First-principles data

hybrid DFT (HSE06) run on a Ga dangling bond (backed by two As and one O) near the interface of Al2O3 on Ga-terminated GaAs(001), 0.8 Å into the GaAs from interface 1, the upper cation-terminated (001) face of GaAs against Al2O3, total charge -1, reaction: Ga-H + H in a bond of the channel → bare Ga + H2 (remark: one path at one site in one model; the H2 is bound to the site; an end point may not be fully relaxed; not checked against measurements) finished: energy of the transition state relative to the neutral dangling bond alone, H2 in the gas and an electron at the conduction edge of GaAs = 0.49 eV, energy of the final state relative to the neutral dangling bond alone, H2 in the gas and an electron at the conduction edge of GaAs = 0.37 eV